{"compound": "half-Heusler IrTaGe", "method": "mTASK", "electron effective mass [m_e]": 0.28}
{"compound": "Mg2SiGeP4", "space_group": "I-4", "method": "DFT-HSE06", "electron effective mass [m_e]": 0.36}
{"compound": "tetragonal BaSO4 (barium sulphate)", "space_group": "I41/amd, #141", "method": "DFT (LDA)", "electron effective mass [m_e]": 0.52}
{"compound": "trigonal Sr2CaAs2", "space_group": "P-3m1, #164", "method": "DFT-r2SCAN", "electron effective mass [m_e]": 0.44}
{"compound": "cubic BiIrTi", "space_group": "F-43m, #216", "method": "DFT-r2SCAN", "electron effective mass [m_e]": 0.20}
{"compound": "Rb2K2BeAs2", "space_group": "R-3m", "method": "DFT-PBEsol", "electron effective mass [m_e]": 0.26}
{"compound": "Sr6HfO8", "space_group": "Fm-3m", "method": "DFT-PBEsol", "electron effective mass [m_e]": 0.46}
{"compound": "Li2TiCl6", "space_group": "R-3", "method": "r2SCAN+D3(BJ)", "remark": "doubtful", "electron effective mass [m_e]": 3.54}
{"compound": "monoclinic BiLaLi2Te4", "space_group": "P2/m, #10", "method": "SCAN", "electron effective mass [m_e]": 0.26}
{"compound": "Au2InScSe3S", "space_group": "P1", "method": "r2SCAN+SOC", "electron effective mass [m_e]": 0.57}
{"compound": "NaSr2AcTe4", "space_group": "P2/m", "method": "MS-B86bl", "electron effective mass [m_e]": 0.42}
{"compound": "tetragonal GaZn2LiO4", "space_group": "I-42m, #121", "method": "HISS", "electron effective mass [m_e]": 0.35}